DFT results

| Crystal | Space group | Theory | me* [m0] |
|---|---|---|---|
| Li₂CaUSe₄ | P2/m | r2SCAN | 3.10 |
| Ra2H3Cl | P-3m1 | r2SCAN | 0.56 |
| Ba3SmInS6 | R-3c | r2SCAN+rVV10 | 0.63 |
| LiFe(AsO₄)(CO₃) | P1 | r2SCAN+U | 41.00 |
| RbCeZnTe₃ | Cmcm | r2SCAN+rVV10 | 17.00 |
| RbGdCdS₃ | Cmcm | r2SCAN+rVV10 | 19.00 |
| Ac(CN₂)Br | P2₁/m | r2SCAN | 1.30 |
| YBi3Te6 | P21/m | r2SCAN+rVV10 | 0.67 |
| Co₃AsO₈ | C2/m | r2SCAN+U | 4.00 |
| LiBi₃O₄Br₂ | Amm2 | r2SCAN | 0.49 |
| BaPdO₂ | Cmcm | r2SCAN | 2.10 |
| PSe3Cl | P21 | r2SCAN+rVV10 | 0.84 |
| Tl₂CoGeO₆ | R3 | r2SCAN+U | 0.21 |
| MgMnSi₄O₁₀ | P4/ncc | r2SCAN+U | 0.66 |
| TlCdVBr₆ | C2 | r2SCAN+U+rVV10 | 7.30 |
| cubic perovskite KMnF3 | Pm-3m | r2SCAN+U | 0.53 |